Simulation summary

Within PBEsol, a (100)-oriented surface of BaMg2O3 (space group Immm) (8.9 Å thick) is found to have an E_vac − E_CBM of 1.88 eV.

Bi substituting for S (3-fold site) in a sheet of Sc2S3 (1 in 21) was studied in HSE06 (remark: doubtful), where its E_vac − E_CBM equals 5.12 eV.